Computed values

## F_O defect in melt-quenched amorphous InGaZnO4 (quench rate: 270 K/ps), Fermi level at the conduction band minimum, against ½F2 and ½O2
r2SCAN results
remark: a learned potential made the glass; not checked against measurements; some of its traps are shallow in r2SCAN, and may ionise in a larger cell
site-to-site variation (standard deviation) of ΔHf for the defect with charge -1: 0.42 eV

## Hf-site Al in O-enriched Mo(110)/m-HfO2(010)/Mo(110) (+5.6 O/nm²), 3.3 Å from the electrode's outer plane at interface 1, in the monoclinic HfO2, at a site bonded to 7 O, 9.4×10¹³ per cm²
LAK results
remark: one site in one model; includes another atom's leaving its site
ΔN_Bader of the electrode due to the defect (positive for electrons gained): -0.53
qB(Al), the net Bader charge: 2.59 e

## bare WC(0001), ending in W, MoOCl4 adsorbed, 0.88 nm² cell
transition-state theory on rev-vdW-DF2//r²SCAN+rVV10 results
remark: not checked against measurements
Arrhenius activation energy of molecular desorption at 250 °C: 3.54 eV
base-10 logarithm of the rate constant for desorption of the intact molecule in s⁻¹ at 150 °C: -25.2
base-10 logarithm of the rate constant for desorption of the intact molecule in s⁻¹ at 250 °C: -17.1
base-10 logarithm of the rate constant for desorption of the intact molecule in s⁻¹ at 350 °C: -11.7
base-10 logarithm of the rate constant for desorption of the intact molecule in s⁻¹ at 450 °C: -7.7

## tetragonal La2Pd2Pb (space group No. 127), r2SCAN structure
PBEsol + Boltzmann transport with a constant mean free path results
remark: the same calculation in r2SCAN missed its lab check; the mean Hall coefficient's sign depends on the scattering that is assumed
ordinary Hall coefficient R0 at 295 K in a weak field parallel to a (negative for electron-like carriers): -0.177 ×10⁻¹⁰ m³/C
low-field ordinary Hall coefficient RH at 295 K for B ∥ c: -2.82 ×10⁻¹⁰ m³/C
ordinary RH at 295 K (low-field limit, directional average, negative if electron-like): -1.06 ×10⁻¹⁰ m³/C